{"formula": "cleavage of the Si–N bond of the silicon nitride cluster model Si(NH₂)₂F-NHSiH₃ by H₃PO₄ in aqueous solution", "case": "no further explicit waters, etchant at 1 mol/L, associative path", "xc": "LC-ωPBE-D3(BJ)/SMD//B3LYP-D4", "remark": "this method missed its lab check; probably overstates the barrier, as another protonated group would leave first; ωB97M-V's Si-N barriers are far below those from measured etch rates", "largest free energy barrier at 25 °C measured from the reactants or any preceding on- or off-pathway minimum [kJ/mol]": 57.9, "base-10 logarithm of the per-bond Eyring rate in s⁻¹ at 25 °C and an etchant concentration of 1 mol L⁻¹": 2.6}
{"formula": "trisilicon tetranitride", "case": "lattice Si atom given an initial recoil energy, β-Si3N4 structure, bonded to 4 N, 182-atom cell at 0 K, kicked about 3° off [10-10], 51° from pointing at a bonded neighbour, on a line that passes 1.1 Å from the Si atom 2.8 Å ahead", "xc": "r2SCAN molecular dynamics", "remark": "not checked against measurements; from the kinematics of one head-on collision with a free atom", "kinematic threshold energy Eth of incident H ions for any lasting lattice damage [eV]": 256, "kinematic threshold energy Eth of incident He ions for any lasting lattice damage [eV]": 78.3, "kinematic threshold energy Eth of incident B ions for any lasting lattice damage [eV]": 42.6, "kinematic threshold energy Eth of incident F ions for any lasting lattice damage [eV]": 35.5, "kinematic threshold energy Eth of incident Ar ions for any lasting lattice damage [eV]": 35.3, "kinematic threshold energy Eth of incident As ions for any lasting lattice damage [eV]": 43.1}
{"formula": "(111)/(010) interphase boundary between fcc iridium and MnP-structure PtSi", "case": "listed from the bottom up, matched at 15:3 surface cells, strained by up to 2.9%, each crystal's close-packed rows turned from the last one's by 4°", "xc": "r²SCAN", "remark": "an idealized interface", "Q_Bader/A of the lower Ir [e/nm²]": -4.0, "net areal Bader charge of the upper PtSi layer [e/nm²]": 4.0}
{"formula": "amorphous TiO₂ with 4.1 OH/nm²", "case": "tetrakis(dimethylamido)hafnium adsorbed, 1.46 nm² cell", "xc": "r2SCAN+rVV10", "remark": "one patch of a glass that a learned potential made", "supercell dipole moment change due to adsorption, positive when the positive end points to the vacuum [e Å]": 0.66, "zero-point energy (ZPE) contribution to the adsorption energy [eV]": 0.24, "harmonic-limit adsorption entropy at 250 °C, 1 bar [J/(mol K)]": -320}
{"formula": "gas-phase reaction AlH2(iPr-amd) → AlH2(CH3CH(CH3)NC(CH3)NCHCH3) + CH3", "case": "iPr-amd: N,N'-diisopropylacetamidinate", "xc": "RPBE//PBE0-D3(BJ)", "remark": "not checked against measurements; a structure keeps a stray imaginary mode", "298 K enthalpy of reaction [kJ/mol]": 262.1}
{"formula": "aqueous [Mn(H2O)6]²⁺", "case": "octahedral, sextet", "xc": "B3LYP-D4/C-PCM with no outer waters", "O–H bond length for the most positively charged H [Å]": 0.971, "ZPVE [kJ/mol]": 376.2, "manganese coordination number (CN)": 6}
{"formula": "interstitial C at the coherent interface of C54 TiSi2(001) with O-terminated α-quartz SiO2(0001)", "case": "one solute atom per 0.59 nm², matched at 1:1 surface cells, rotated by 0.1°, SiO2 strained by -2.9% and -3.4%, with a the shortest axis and c the longest", "xc": "r²SCAN", "remark": "not checked against measurements; an idealized interface, with no sites tried inside the SiO2; the host has moments that may be an artifact; the conductor would break within itself first; the fracture surfaces are metastable; the bare oxygen-rich face may have a lower form", "EFS^seg, bulk TiSi₂ interstitial site to TiSi₂ fracture surface (negative if bound) [eV]": -2.14}
{"formula": "atomic Cl adsorbed on bare Ni(100)", "case": "coverage 1.04 per nm²", "xc": "rev-vdW-DF2", "remark": "the same calculation in r2SCAN+rVV10 missed its lab check", "ΔE_ads (negative means binding) [eV]": -3.94, "ΔE_ads relative to ½ Cl₂(g) [eV]": -2.52}
{"formula": "amorphous In-Ga oxide (In:Ga = 3:1)", "case": "O atom (neighbours Ga at 1.89 Å (which has 4 O), In at 2.12 Å (5 O), In at 2.35 Å (7 O), In at 2.48 Å (6 O); 2.51 Å from the defect) at interstitial H (charge -1; as H on metal; nearest metals In at 1.8 Å, In at 1.9 Å, Ga at 2.8 Å, Ga at 3.2 Å and In at 3.5 Å)", "xc": "r²SCAN", "remark": "not checked against measurements; a learned potential made the glass; usually not the lowest form at this charge; without the cell's charged background, about 0.2 eV higher per unit of positive charge; with the core hole its sign may differ", "ΔEB(O 1s, initial state) with respect to the pristine-film O average [eV]": -0.02, "O 1s binding energy shift in the initial-state approximation, relative to the same atom without the defect [eV]": -0.50}
{"formula": "gaseous Ni(tmeda)(SiH3)Cl", "case": "tmeda: tetramethylethylenediamine", "xc": "ωB97X-D3(BJ)", "μ [D]": 9.54}
{"formula": "the gas-phase dissociative ionization e⁻ + CH2OH → HOCH⁺ + H + 2 e⁻", "case": "parent molecule: hydroxymethyl radical", "xc": "B2GP-PLYP-D3(BJ)//ωB97X-D3(BJ)", "remark": "not checked against measurements", "0 K thermochemical limit for the reaction [eV]": 12.25}
{"formula": "Cu", "sg": "Fm-3m", "case": "cleavage through a sheet of Al on Cu sites in the (111) plane, 4.52 Al per nm² or 1 per 4 primitive cells of the plane, neutral cell, cut between atomic planes 2.06 Å apart", "xc": "PBEsol on rescaled r2SCAN geometries", "remark": "the same calculation in r2SCAN missed its lab check", "change in relaxed work of separation per Al atom (bulk-to-surface segregation energy, negative if embrittling) [eV]": -0.25, "relative shift of the relaxed separation work from the pure-crystal value [%]": -5.4}
{"formula": "one Xe atom on free-standing monolayer h-BN with a ten-atom hole (two fused rings) whose 8 rim atoms each carry one H", "case": "the relaxed defect's two sides differ, and one is called the upper", "xc": "transition-state theory on HSE06-D3(BJ) on r2SCAN+rVV10 geometries", "remark": "not checked against measurements; rough, by a factor of ten or more; no tunnelling", "log10(k/s⁻¹) for crossing the permeation barrier, per pore, from the gas at 1 bar and 25 °C": -5.7, "log10(k/s⁻¹) for crossing the permeation barrier, per pore, from the gas at 1 bar and 400 °C": 0.9}
{"formula": "aluminium nitride", "case": "Al-site Fe (Fe_Al), neutral, 5 unpaired electrons, 1e20 defects/cm³, averaged over directions", "xc": "PBEsol (partly with r2SCAN force constants) + T-matrix and Boltzmann transport", "remark": "the same calculation in r2SCAN missed its lab check; leaves out scattering by the defect's spin or reorientation", "κL reduction at room temperature [%]": 43, "increase in thermal resistivity at room temperature [m K/kW]": 2.4}
{"formula": "c-[CH(O)CH₂CH₂CHCHCH₂CH₂CH]* + O* → c-[CCH(O)CH₂CH₂CHCHCH₂CH₂]* + OH* on Ir(111)", "xc": "r2SCAN+rVV10//rev-vdW-DF2", "remark": "not checked against measurements", "reaction energy with each species adsorbed separately [eV]": -0.35}
{"formula": "scandium trialuminide", "sg": "Pm-3m", "case": "vacancy-assisted Ag migration, on Al's site, paired with a vacancy of Al", "xc": "optB86b-vdW on r2SCAN geometries", "remark": "the same calculation in r2SCAN missed its lab check", "extrinsic diffusion activation energy (fixed vacancy concentration) [eV]": 1.10}